First-principles data

We ran PBEsol on osmium trioxide (OsO3) (#221) and found that its wavenumber of the lowest-lying optical phonon at the Brillouin zone centre (negative if imaginary) is 321.0 cm⁻¹.
We ran PBEsol on Ga2S2Te (#109) and found that its wavenumber of the lowest-lying optical phonon at the Brillouin zone centre (negative if imaginary) is 47.20 cm⁻¹, its ⟨ε∞⟩ is 6.833, its directionally averaged long-wavelength refractive index is 2.614 and its refractive index difference ne − no is -0.088.
When intermetallic AgPt7 (#225) is calculated with PET-OMat-S (machine-learned potential), the wavenumber of the lowest-lying optical phonon at the Brillouin zone centre (negative if imaginary) is 80.13 cm⁻¹.
When the scandium aluminum nitride Sc3AlN4 (#123) is calculated with PET-MAD-S 1.6 (machine-learned potential), the wavenumber of the lowest-lying optical phonon at the Brillouin zone centre (negative if imaginary) is -79.77 cm⁻¹.
When Ge4SSeTe2 (#12) is calculated with PET-OMat-S (machine-learned potential), the wavenumber of the lowest-lying optical phonon at the Brillouin zone centre (negative if imaginary) is -110.9 cm⁻¹.
We ran PET-OMAD-S (machine-learned potential) on a nanosheet of WTeO and found that its wavenumber of the lowest-lying optical phonon at the Brillouin zone centre (negative if imaginary) is 88.65 cm⁻¹.
When intermetallic LuHf2Zr (#25) is calculated with PET-OMat-S (machine-learned potential), the wavenumber of the lowest-lying optical phonon at the Brillouin zone centre (negative if imaginary) is 74.30 cm⁻¹.
We ran BKS (force field) on low quartz (silica) (+2% equibiaxial strain in (0001), other strain components zero) and found that its wavenumber of the lowest-lying optical phonon at the Brillouin zone centre (negative if imaginary) is 157.8 cm⁻¹.
When GeSi3 (#31) (+1.5% equibiaxial strain in (001), other strain components zero) is calculated with PBEsol, the wavenumber of the lowest-lying optical phonon at the Brillouin zone centre (negative if imaginary) is 98.44 cm⁻¹.
When Nb2Se8I (#97) is calculated with PET-OMat-S (machine-learned potential), the wavenumber of the lowest-lying optical phonon at the Brillouin zone centre (negative if imaginary) is 31.41 cm⁻¹.
Measurements on Li2CO3 (monoclinic, C2/c) find a refractive index of 1.43 (at 589 nm, lower of two listed values). When lithium carbonate (Li2CO3) (#12) is calculated with PBEsol, the wavenumber of the lowest-lying optical phonon at the Brillouin zone centre (negative if imaginary) is -125.5 cm⁻¹, the ⟨ε∞⟩ is 2.688 and the directionally averaged long-wavelength refractive index is 1.639.
When BiSbSe2Te (#160) is calculated with PBE+D3(BJ), the wavenumber of the lowest-lying optical phonon at the Brillouin zone centre (negative if imaginary) is 50.15 cm⁻¹.
When Pb2InTaO6 (P4/mmm) is calculated with PBE, the wavenumber of the lowest-lying optical phonon at the Brillouin zone centre (negative if imaginary) is -178.9 cm⁻¹.
When TiW (Cmmm) (+3.6% uniaxial strain along [001], other dimensions held) is calculated with PBE, the wavenumber of the lowest-lying optical phonon at the Brillouin zone centre (negative if imaginary) is 134.9 cm⁻¹.
When YScAlN3 (I4mm) is calculated with PBE, the wavenumber of the lowest-lying optical phonon at the Brillouin zone centre (negative if imaginary) is -222.5 cm⁻¹.
We ran PET-OMAD-S (machine-learned potential) on intermetallic CoNiAl2 (#123) ((100) in-plane biaxial strain of +2.4%) and found that its wavenumber of the lowest-lying optical phonon at the Brillouin zone centre (negative if imaginary) is 166.1 cm⁻¹.